Simulation summary

| Formula | Symmetry | Case | Method | Remark | Surface energy [J/m²] |
|---|---|---|---|---|---|
| V2Pt | I4/mmm | (110) surface, 9.3 Å film | HSE12 | doubtful: it includes the strain energy of another functional's geometry | 2.82 |